First-principles data

Task: estimate the r2SCAN result for CdKSbCl₆ in P312, no. 149.
Answer: volume 31.0 Å³ per atom

Task: estimate the r2SCAN-L result for PtCu₃ in I4/mmm, no. 139.
Answer: density of states within about 0.2 eV of the Fermi level 0.335 states/eV per atom and mean Fermi velocity 7.376 10⁵ m/s

Task: estimate the AM05 result for Co₂TaB₂ in I4/mmm, no. 139 (-2.25% biaxial strain in the (110) plane).
Answer: volume 9.0 Å³ per atom

Task: estimate the LAK result for CaZrSb in P4/nmm.
Answer: computed band gap 0.00 eV

Q: What does r2SCAN give for TiNbWAl in I4/mmm?
A: The volume is 16.5 Å³ per atom.

Q: What does vdW-DF-cx give for SnAu₂Sb in R3m, no. 160?
A: The density of states within about 0.2 eV of the Fermi level is 0.445 states/eV per atom and the mean Fermi velocity is 9.641 10⁵ m/s.

Task: estimate the GFN1-xTB (tight binding) result for AlGa₂InP₄ in P4̄m2, no. 115 (+1% biaxial strain in the (001) plane, other dimensions held).
Answer: energy relative to the unstrained cell 2.221 meV/atom and mean in-plane stress, positive in tension 1.515 GPa

Task: estimate the r2SCAN+rVV10 result for ZnGeSe₂ in P3m1, no. 156.
Answer: lattice constant a 3.958 Å, lattice constant c 6.828 Å, density 5.306 g/cm³ and mean distance to the nearest neighbour 2.499 Å

Task: estimate the GFN1-xTB (tight binding) result for CuPt-ordered GaAlAs2 in R3m (-0.75% biaxial strain in the (0001) plane).
Answer: energy relative to the unstrained cell 1.051 meV/atom and mean in-plane stress, positive in tension -0.971 GPa

Task: estimate the r2SCAN result for Sc₃La₂P₄As in Imm2, no. 44 (+2.4% biaxial strain in the (010) plane).
Answer: longest distance from As to its first shell of neighbours 3.050 Å and strain normal to the (010) plane -0.974 %

Q: What does r2SCAN give for Ag₂SrTe₂ in I4/mmm, no. 139?
A: The lattice constant a is 4.280 Å, the lattice constant c is 15.23 Å, the density is 6.651 g/cm³ and the mean distance to the nearest neighbour is 3.039 Å.

Task: estimate the PBEsol result for Ag₂RbF₃ in Immm, no. 71.
Answer: lowest optical phonon at the zone centre (negative if imaginary) 25.96 cm⁻¹

Task: estimate the HSE06 result for PdLaSi in P6̄m2, no. 187 (+1.2% uniaxial strain along [1-100]).
Answer: computed band gap 0.00 eV

Q: What does PBEsol give for La₂OS₂ in Ibam, no. 72 (remark: doubtful)?
A: The mean electronic relative permittivity is 6.682 and the long-wavelength refractive index (mean over directions) is 2.585.

Task: estimate the OFR2 result for Zn₂Sr in P4/nmm, no. 129 (on the lattice of SrAl2).
Answer: density of states within about 0.2 eV of the Fermi level 0.691 states/eV per atom

Task: estimate the r2SCAN result for Mo₂B₃ in Imm2, no. 44.
Answer: electron-phonon coupling constant λ 0.499 and electrons' mean free path at 300 K 6.988 nm

Q: What does LDA give for Sn₂In₃AlS₂ in C2, no. 5?
A: The computed band gap is 0.00 eV.

Task: estimate the r2SCAN result for Pb3SnS4 in R-3m (+2.4% biaxial strain in the (0001) plane).
Answer: strain normal to the (0001) plane -2.482 %

Q: What does r2SCAN+D3(BJ) give for SeO₃ in Pnna, no. 52?
A: The mean electronic relative permittivity is 4.707 and the long-wavelength refractive index (mean over directions) is 2.170.

Q: What does PBEsol give for Mn2FeGe in P4/mmm?
A: The formation energy is -0.12 eV per atom.

Task: estimate the HSE06 result for CdPbS₂ in R3̄m, no. 166.
Answer: computed smallest direct gap 1.763 eV

Q: What does r2SCAN give for SnGaIO₆ in P312, no. 149?
A: The formation energy is -1.02 eV per atom.

Task: estimate the PET-OMat-S (machine-learned potential) result for Zn₂Ni₂PtCoTi₂ in C222, no. 21.
Answer: volume 13.2 Å³ per atom

Task: estimate the r2SCAN result for TiLaAs₂ in R3̄m, no. 166.
Answer: resistivity times mean free path, ρλ (in the basal plane) 18.08 10⁻¹⁶ Ω m² and resistivity times mean free path, ρλ (along c) 14.76 10⁻¹⁶ Ω m²